Calculated properties

Compound & Case & Functional & Remark & Result \\
\hline
the reaction cyclo[C(CH2CH3)CH2CH2CH2CH2CH2]* → cyclo[C(CH2CH3)CH2CH2CH2CH2CH]* + H* on Ru(10-15) & - & rev-vdW-DF2 & this method missed its lab check & intrinsic activation energy of the surface step, from the adsorbed reactant 0.21 eV \\
reaction C2H6* → 2 CH3* on Mo/N-terminated β-Mo2N(001) & - & r2SCAN+rVV10//rev-vdW-DF2 & the same calculation in rev-vdW-DF2 missed its lab check & intrinsic activation energy of the surface step, from the adsorbed reactant 2.44 eV; E$_{TS}$ − E(gas-phase reactant) 2.01 eV \\
reaction SiI$_2$CH$_2$CHCH$_2$(a) → SiICH$_2$CHCH$_2$(a) + I(a) on δ-Ni$_2$Si(100), Ni termination, b < a < c axis convention & - & rev-vdW-DF2 & this method missed its lab check & intrinsic activation energy of the surface step, from the adsorbed reactant 0.01 eV \\
reaction Ir(acac)3* → Ir(CH3C(O)CC(CH3)O)(acac)2* + H* on Ir(111) precovered with 1.2 acac per nm² & 1.61 nm² cell, acac: acetylacetonate & RPBE//rev-vdW-DF2 & the reactant is unbound in this method, so this means little & intrinsic activation energy of the surface step, from the adsorbed reactant 0.35 eV \\